With LDA, we obtain for the (11-20) surface of RbAlSbH (space group R3m) (13.1 Å film) an electron affinity of 2.76 eV.
With AM05, we obtain for the (010) surface of AgIn2Te3I (space group Cm) (4.4 Å film) an electron affinity of 3.47 eV.
Calculations on the (110) surface of VO2 (space group Cmcm) (14.0 Å film) with HSEsol (remark: doubtful: this k-mesh is coarse for a metal) yield an electron affinity of 3.61 eV.
With HISS, we obtain for the (001) facet of Li$_2$Cu$_2$TiS$_4$ (space group I-42m) (film thickness 11.2 Å) an electron affinity of 1.69 eV.
With HSEsol, we obtain for the (11-20) facet of CsICl$_6$ (space group R-3m) (film thickness 15.0 Å) an electron affinity of 4.66 eV.
Calculations on the (11-20) facet of MgCdSSe (space group P3m1) (film thickness 8.3 Å) with HSE06 yield an electron affinity of 3.58 eV.
Calculations on the (001) facet of alpha-PbCl2-type MnF$_2$ (film thickness 13.7 Å) with r2SCAN (remark: not the ground state) yield an electron affinity of 3.62 eV.
With TASK, we obtain for a (101̄0)-oriented surface of ThFr₂I₆ (space group P3̄m1) (7.3 Å film) an electron affinity of 1.94 eV.
Calculations on an atomically thin sheet of ordered Sb$_2$S$_{0.5}$Se$_{0.5}$Te$_2$ (space group Cm) (1 layer) with LDA (remark: doubtful) yield an electron affinity of 4.34 eV.
Calculations on a sheet of GeBi2Se4 (space group R-3m) (2 layers) with TASK yield an electron affinity of 4.35 eV.
With PBEsol, we obtain for the (11-20) facet of Mg$_2$Cd$_3$S$_4$Se (space group R3m) (film thickness 8.2 Å) an electron affinity of 4.02 eV.
Calculations on a 2D sheet of CdHgAsBr (space group Pmma) (2L) with rVV10 yield an electron affinity of 4.90 eV.
With HSE06, we obtain for the (100) facet of Sc$_4$TiO$_4$Se$_4$ (space group C2/m) (film thickness 13.1 Å) (remark: doubtful) an electron affinity of 3.84 eV.
Calculations on a (100)-oriented surface of PtTl₂Cl₅Br (space group I4mm) (13.8 Å film) with LDA yield an electron affinity of 5.54 eV.
With SCAN+rVV10, we obtain for the (110) facet of ordered AlP$_{0.5}$Sb$_{0.5}$ (space group Pmc2$_1$) (film thickness 10.6 Å) an electron affinity of 3.87 eV.
With LAK, we obtain for the (100) facet of PbFCl-type BaFI (film thickness 13.8 Å) an electron affinity of 1.11 eV.
Calculations on the (100) facet of CuIn$_2$AsTe$_2$ (space group I-4m2) (film thickness 8.7 Å) with PBEsol yield an electron affinity of 4.14 eV.
Calculations on a 2D sheet of MnSn$_2$O$_2$Cl$_2$ (space group C2/m) (2L) with r²SCAN+rVV10 (remark: not the ground state) yield an electron affinity of 3.48 eV.
With HSE06, we obtain for the (110) surface of BeHgS2 (space group I-42d) (7.7 Å film) an electron affinity of 3.62 eV.
Calculations on a 2D sheet of MoSSe (space group Pmma) (2L) with HSEsol yield an electron affinity of 4.02 eV.
Calculations on the (100) facet of Ga$_4$Al$_2$AsSb$_5$ (space group C2) (film thickness 19.2 Å) with LDA yield an electron affinity of 4.24 eV.
With PBEsol, we obtain for the (010) facet of α-OsP$_4$ (film thickness 18.7 Å) an electron affinity of 4.92 eV.
With r2SCAN, we obtain for the (010) facet of YbBr$_2$ (space group Pnnm) (film thickness 10.1 Å) (remark: 4f levels left out) an electron affinity of 2.57 eV.
Calculations on the (11-20) facet of LaAuO (space group R-3m) (film thickness 4.1 Å) with r²SCAN+D3(BJ)-ATM yield an electron affinity of 2.51 eV.